Computed values

* AgCu2PS4 (I-42m, #121), mercury-on-copper substitution (Hg(Cu)), 1 in 8: vdW-DF-cx (remark: doubtful: it includes the strain energy of another functional's geometry) substitutional energy 1.88 eV
* hexagonal cobalt(II) sulfide, (10-10) slab, 5.7 Å film: DFT-LDA WF 5.51 eV [experiment: CoS (P63/mmc): work function 4.21 eV (powder, UPS)]
* FePd5Au2 (I4/mmm, #139), chromium-on-iron substitution (Cr(Fe)), 1 in 4: r²SCAN unit cell dimension a 5.654 angstrom, length of lattice vector c 7.695 angstrom, mean distance between the dopant and its 12 nearest neighbours 2.822 angstrom, change in average atomic volume 0.367 %
* Pt5Cu (P4/mmm, #123), neutral interstitial oxygen (O(i)), 24-atom cell, Pt-rich: HSE (remark: doubtful: it includes the strain energy of another functional's geometry) formation energy E_f 2.10 eV
* Ca2AuGa (P4/mmm, #123), neutral gold-on-calcium antisite (Au(Ca)), 32-atom cell, from the pure elements: SevenNet-0 (machine-learned potential) formation energy E_f 0.36 eV
* PtSeTe (C2/m, #12), indium-on-platinum substitution (In(Pt)) (next to 6 Se), 8.33% In: r2SCAN+D3(BJ) average DOS within approximately ±0.4 eV of the Fermi level 0.264 states/eV per atom
* Ba4SrB3N6 (Im-3m), K substituting for Ba, 1 in 8: r²SCAN unit cell dimension a 7.992 angstrom, mean distance between the dopant and its 6 nearest neighbours 2.958 angstrom, change in average atomic volume -0.439 %
* YCuIn (P31m, #157), gold-on-copper substitution (Au(Cu)) (next to 3 In and 6 Y), 1 in 9: r²SCAN (remark: doubtful: the k-mesh, or the interpolation on it, may be too coarse) unit cell dimension a 7.542 angstrom, length of lattice vector c 3.859 angstrom
* Mg9InGa2 (P4/mmm, #123): PET-MAD-S 1.6 (machine-learned potential) VRH shear modulus G 25.94 GPa, polycrystalline Young's modulus (Hill) 64.50 GPa, elastic tensor component C11 68.78 GPa, elastic tensor component C12 28.43 GPa, elastic tensor component C13 27.66 GPa, elastic tensor component C33 71.92 GPa
* Ba3Sr3Ge2O2 (R-3m): OFR2 E_form -1.43 eV atom⁻¹
* Sr3MnN3 (P63/m, #176), sulfur-on-nitrogen substitution (S(N)), 1 in 12: r²SCAN average DOS within approximately ±0.4 eV of the Fermi level 0.334 states/eV per atom, spin polarisation in the vicinity of the Fermi level 72.35 %, total spin magnetic moment of the cell 8.984 μ_B, highest spin moment of any atom 1.869 μ_B
* BaPd5Ga2 (Immm, #71): PET-OMat-S (machine-learned potential) E_form -0.62 eV atom⁻¹
* Zr2TiN (P63/mmc, #194), (10-10) slab, 11.0 Å film: DFT-LDA WF 3.64 eV
* BeHg2Te3 (Cmc21, #36), (100) slab, 13.1 Å film: r²SCAN surface energy γ 0.13 J/m2
* Rh2CoAl3 (P4/mmm, #123), (101) slab, 11.1 Å film: r²SCAN (remark: doubtful) WF 4.01 eV
* InGaF6 (R-3, #148), (11-20) slab, 7.8 Å film: HSE electron affinity χ 5.73 eV
* Sr2FeNbO6 (P21/c), neutral Sr vacancy, 40-atom cell: r²SCAN (remark: not the ground state) calculated energy gap between occupied and unoccupied states 0.000 eV
* FeRh2Co (I-4m2, #119): HSE average DOS within approximately ±0.2 eV of the Fermi level 0.378 states/eV per atom, spin polarisation in the vicinity of the Fermi level -54.48 %, highest spin moment of any atom 3.439 μ_B
* MgSc7Rh2Ag6 (I4mm, #107): OFR2 average DOS within approximately ±0.4 eV of the Fermi level 0.762 states/eV per atom
* Sr5N2S2 (C2/m, #12), (010) slab, 4.9 Å film: HISS calculated direct band gap 2.096 eV
* ScTlGeCl6 (P312, #149): r²SCAN volume per atom 30.2 Å^3/atom
* Nb4CoPt3Ge4 (Pm): GGA-PBEsol E_form -0.59 eV atom⁻¹
* Zr2TiVN4 (R3m, #160), (11-20) slab, 4.6 Å film: HSE03 WF 2.95 eV
* K3ScH4F2 (P-1): DFT-LDA (remark: doubtful: it includes the strain energy of another functional's geometry) formation energy referenced to the C2/m phases of K3ScF6 and K3ScH6 -4.120 meV atom⁻¹
* Fe3Co2Ni2 (R3m), (11-20) surface, 6.2 Å film: GGA-PBEsol average DOS within approximately ±0.2 eV of the Fermi level 1.116 states/eV per atom, spin polarisation in the vicinity of the Fermi level -73.38 %, highest spin moment of any atom 2.966 μ_B
* Sc3AsSe (P21/m, #11): GGA-PBEsol E_form -1.25 eV atom⁻¹
* CuAu5Sn4 (I4, #79), (110) slab, 17.8 Å film: GGA-PBEsol surface energy γ 0.63 J/m2
* Hf2In5, (100) film, about 10 Å thick, with Tl for the outermost In: HSE12 WF 3.82 eV
* ScIrAl2 (Cmcm), (001) surface, 10.5 Å film: r2SCAN+SOC WF 4.06 eV
* MgSc2In (P4/mmm, #123), zinc-on-indium substitution (Zn(In)), 1 in 8: r²SCAN unit cell dimension a 4.591 angstrom, length of lattice vector c 4.216 angstrom, mean distance between the dopant and its 12 nearest neighbours 3.115 angstrom, change in average atomic volume -1.031 %
* La5Ga2 (C2/c, #15), cadmium-on-gallium substitution (Cd(Ga)), 1 in 8: GGA-PBEsol average DOS within approximately ±0.4 eV of the Fermi level 1.182 states/eV per atom
* Sc4AuGa3 (P4/mmm, #123), (110) slab, 11.8 Å film: r²SCAN WF 4.00 eV